Calculated properties

HSE06 gives C on O's site next to S on O's site in monoclinic HfO2 (P21/c) (charge -1, spin 1/2, on the O site with 4 Hf at a mean 2.20 Å and the O site with 3 Hf at a mean 2.08 Å, about C1 symmetry, nucleus: Hf with 6 O at 2.08 to 2.31 Å and 1 C at 2.17 Å, 2.17 Å from the atom with the most spin) (remark: this charge is never the stable one; the isotropic part lacks core polarization) an isotropic hyperfine coupling constant of ¹⁷⁷Hf of 187 MHz and a ¹⁷⁷Hf anisotropic hyperfine parameter b (A∥ = a + 2b) of 14.3 MHz.